| formula | space group | method | imaginary dielectric function ε_2 (interband only) at 3 eV | imaginary dielectric function ε_2 (interband only) at 5 eV |
|---|---|---|---|---|
| Pt₃Ba₄ | #220 | r²SCAN | 7.5 | 4.9 |
| Bi₃Ag₂Sr₃ | #63 | r2SCAN+rVV10 | 16 | 5.7 |